Computed values

Q: What does SevenNet-l3i5 (machine-learned potential) give for F₂InO₆Se₂Tl [Pm, #6] (remark: doubtful: the cell and its end members may not have kept one structure)?
A: The energy of mixing from InSeO3F and TlSeO3F in the P21/m structure is 8.017 meV/atom.